BaCdSb2 in P4/nmm by HSE06 hybrid DFT -> ΔHf -0.7 eV per atom
LiSmTeSe in R3m, 1 + 1 superlattice by PBEsol+SOC -> density of states N(E) averaged over approximately EF ± 0.4 eV 1.852 states/eV per atom, largest single-site spin moment (m_max) 5.215 μB, largest orbital moment magnitude on any atom 2.026 μB
ruthenium arsenide (Ru₃As₂) in P3̄m1, No. 164 by r2SCAN meta-GGA -> volume 15 A^3/atom
V2Rh in C2/m by HSE06 hybrid DFT -> theoretical energy band gap 0.0 eV